First-principles data

Compound & Symmetry & Theory & Bulk modulus [GPa] \\
\hline
Ba2BiAsO6 & Fm-3m & r²SCAN & 143 \\